MgGa2SiN4 [Pmn21] | r2SCAN | magnetization M: 0.00 μB/atom
Ti6ZrSr8TeO24 [P-1] | r2SCANh | magnetization M: 0.00 μB/atom
magnesium orthoborate [R-3] | HSE06 | magnetization M: 0.00 μB/atom
Sc5As2Se [P4/nmm] | r2SCAN (remark: the magnetic order is undecided) | magnetization M: 0.09 μB/atom
Ga6SbIO14F2 [C2/m] | optB86b-vdW | magnetization M: 0.00 μB/atom
WMgN2 [P63/mmc] | r2SCAN+rVV10 | magnetization M: 0.00 μB/atom
In7TlP8 [Fmm2] | r2SCAN+rVV10 | magnetization M: 0.00 μB/atom
Zr5CN4 [R-3m] | PBEsol | magnetization M: 0.00 μB/atom
Pb4Au2Ca5 [Pbam] | r2SCAN | magnetization M: 0.00 μB/atom
ZrY2O5 [Pnma] | r2SCAN | magnetization M: 0.00 μB/atom
CoHPO3·H2O [Ama2] | r2SCAN+U+rVV10 | magnetization M: 0.00 μB/atom
CrY2O6 [Pnma] | r2SCAN | magnetization M: 0.00 μB/atom
Al3CsGe3O11 [P21] | r2SCAN | magnetization M: 0.00 μB/atom
nitronium nitrate (nitrogen pentoxide) | r2SCAN+rVV10 | magnetization M: 0.00 μB/atom
Hf12Pb5B6Bi4 [P-62m] | r2SCAN (remark: the magnetic order is undecided) | magnetization M: 0.03 μB/atom
Mg7O7HF [P-3m1] | r2SCAN+rVV10 | magnetization M: 0.00 μB/atom